Computed values

Compound & Symmetry & Case & Method & Remark & Result \\
\hline
La4Y4Sc(001) surface & I4/mmm, #139 & 7.6 Å film & r2SCAN & - & ⟨d_NN⟩ 3.462 Å; film thickness (nucleus to nucleus) 4.870 Å; min. internuclear distance 3.349 Å \\
V2MoO6(001) surface & P42/mnm, #136 & 12.3 Å film & r2SCAN & - & ⟨d_NN⟩ 1.888 Å; film thickness (nucleus to nucleus) 11.42 Å; min. internuclear distance 1.802 Å \\
Co2GaGe(110) surface & Fm-3m, #225 & 6.1 Å film & PBEsol & - & ⟨d_NN⟩ 2.424 Å; film thickness (nucleus to nucleus) 4.519 Å; min. internuclear distance 2.363 Å \\
ZnAl2Se2S2 & P-42m, #111 & - & PBEsol & doubtful & ⟨d_NN⟩ 2.342 Å \\
Mg3La3IrPd2(10-10) surface & P-62m, #189 & 13.0 Å film & PBEsol & - & ⟨d_NN⟩ 2.834 Å; film thickness (nucleus to nucleus) 11.44 Å; min. internuclear distance 2.703 Å \\
indium(I) sulfide(10-10) surface & P31m, #157 & 11.4 Å film & r2SCAN & - & ⟨d_NN⟩ 2.639 Å; film thickness (nucleus to nucleus) 9.841 Å; min. internuclear distance 2.547 Å \\
In2AlPSb2(100) surface & I-4m2, #119 & 4.4 Å film & HSE06 & - & ⟨d_NN⟩ 2.567 Å; film thickness (nucleus to nucleus) 4.147 Å; min. internuclear distance 2.475 Å \\
Ir3ZnGa2 & P4/mmm & (110) surface, 6.4 Å film & r2SCAN & - & ⟨d_NN⟩ 2.554 Å; film thickness (nucleus to nucleus) 4.541 Å; min. internuclear distance 2.498 Å \\
NbFeNi2(100) surface & I4/mmm, #139 & 5.4 Å film & PBEsol & - & ⟨d_NN⟩ 2.483 Å; film thickness (nucleus to nucleus) 3.732 Å; min. internuclear distance 2.446 Å \\
PtAg2 & - & (10-11) film, about 11 Å thick ({511} on the underlying cubic axes), with Au for the outermost Ag & PBEsol & - & ⟨d_NN⟩ 2.737 Å; thickness d from the bottommost to the topmost atom 10.71 Å; distance from a substituent to the closest unsubstituted atom of the slab 2.774 Å \\
Li2NiIn(110) surface & F-43m, #216 & 10.8 Å film & r2SCAN & - & ⟨d_NN⟩ 2.580 Å; film thickness (nucleus to nucleus) 9.015 Å; min. internuclear distance 2.434 Å \\
NiAl5(110) surface & P4/mmm, #123 & 3.9 Å film & r2SCAN & - & ⟨d_NN⟩ 2.591 Å; film thickness (nucleus to nucleus) 2.153 Å; min. internuclear distance 2.411 Å \\
ZrMnRh2(110) surface & Fm-3m, #225 & 4.4 Å film & PBEsol & - & ⟨d_NN⟩ 2.580 Å; film thickness (nucleus to nucleus) 2.342 Å; min. internuclear distance 2.566 Å \\
BaSr2O3(100) surface & Immm, #71 & 5.5 Å film & HSE06 & - & ⟨d_NN⟩ 2.503 Å; film thickness (nucleus to nucleus) 3.752 Å; min. internuclear distance 2.451 Å \\
Co2AlSi(110) surface & Fm-3m, #225 & 3.9 Å film & PBEsol & - & ⟨d_NN⟩ 2.367 Å; film thickness (nucleus to nucleus) 2.401 Å; min. internuclear distance 2.330 Å \\
palladium metaarsenate(11-20) surface & P-31m, #162 & 9.8 Å film & r2SCAN & - & ⟨d_NN⟩ 1.822 Å; film thickness (nucleus to nucleus) 9.081 Å; min. internuclear distance 1.696 Å \\